{"compound": "monoclinic YLiO2", "system": "-3.6% [010] uniaxial strain", "method": "DFT-PBEsol", "distance from yttrium to the furthest atom in its first coordination sphere [Å]": 2.333, "average transverse strain [%]": 1.396}
{"compound": "Mn2YO4", "space_group": "C2/c", "system": "(001) in-plane biaxial strain of -1%", "method": "DFT-PBE", "remark": "not the ground state", "distance from yttrium to the furthest atom in its first coordination sphere [Å]": 2.286, "strain perpendicular to the (001) plane [%]": 1.161}
{"compound": "AlGa2YN4", "space_group": "Pm", "system": "(001) in-plane biaxial strain of -1.6%", "method": "DFT (LDA)", "distance from yttrium to the furthest atom in its first coordination sphere [Å]": 2.268, "strain perpendicular to the (001) plane [%]": 1.455}
{"compound": "YBi2", "space_group": "Cmce", "method": "DFT-PBE", "distance from yttrium to the furthest atom in its first coordination sphere [Å]": 3.492}